ωB97M-V/SMD//B3LYP-D4 predicts that the aqueous cleavage of the Si-O bond of Si(OSiH3)2(CH3)-OSiH3 (a cluster model of a low-k organosilicate) by H3PO4 (3 further explicit waters, etchant at 1 mol/L, associative path) (remark: this method missed its lab check) has a ΔG of the adduct intermediate with respect to the separate reactants at 25 °C of 78.6 kJ mol⁻¹.
r²SCAN-D4/SMD//B3LYP-D4 gives Sn–N bond cleavage in Sn(OH)3-NHSn(OH)3 (a cluster model of an oxidized tin nitride surface) by HCl in aqueous solution (with 3 extra waters treated explicitly, 1 mol L⁻¹ preassembled etchant, metal first coordinates the incoming group) (remark: this method missed its lab check; includes the metal's uptake of water; the metal may hold too few waters; forms with a further bridge, which can be much lower, were left out) a G(intermediate) − G(separated reactants) at 25 °C (bond intact, new non-aqua ligand on the metal) of -159.6 kJ mol⁻¹ and a product-complex free energy at 25 °C, referenced to the free reactants of -171.9 kJ mol⁻¹.
LC-ωPBE-D3(BJ)/SMD//B3LYP-D4 gives H3PO4-promoted Si–O bond cleavage by water in the hafnium silicate cluster Si(OH)3-OHf(OH)3 in aqueous solution (3 extra explicit H2O, [etchant] = 1 M, associative pathway) (remark: this method missed its lab check; includes the metal's uptake of water; the metal may hold too few waters; forms with a further bridge, which can be much lower, were left out) a ΔG of the adduct intermediate with respect to the separate reactants at 25 °C of 1.6 kJ mol⁻¹ and a product-complex free energy at 25 °C, referenced to the free reactants of -81.2 kJ mol⁻¹.
ωB97M-V/C-PCM//B3LYP-D4 gives HO2⁻-mediated Si–H bond oxidation of the Si model cluster SiH(SiH3)F–H in water (stepwise oxidative pathway, 1 M etchant, 3 added explicit waters) (remark: this method missed its lab check) a ΔG of the adduct intermediate with respect to the separate reactants at 25 °C of -42.2 kJ mol⁻¹ and a product-complex free energy at 25 °C, referenced to the free reactants of -458.6 kJ mol⁻¹.
LC-ωPBE-D3(BJ)/SMD//B3LYP-D4 gives the aqueous oxidation of the Si-Si bond of Si(OSiH3)(SiH3)(OH)-SiH3 (a cluster model of silicon with oxygen) by peracetic acid (3 further explicit waters, etchant at 1 mol/L, multistep oxidation) (remark: this method missed its lab check) a ΔG of the adduct intermediate with respect to the separate reactants at 25 °C of 67.3 kJ mol⁻¹ and a ΔG(isolated reactants → TS2) at 25 °C (Si-O forms while Si-Si and O-O break in TS2) of 97.7 kJ mol⁻¹.
LC-ωPBE-D3(BJ)/SMD//B3LYP-D4 gives HF2⁻ attack on the Si-O bond of Si(OH)2-O in the Si(OH)2O(SiH2O)4 ring, a cluster model of SiO2, in water (3 extra explicit H2O, [etchant] = 1 M, associative pathway) (remark: this method missed its lab check) a ΔG of the adduct intermediate with respect to the separate reactants at 25 °C of 22.6 kJ mol⁻¹.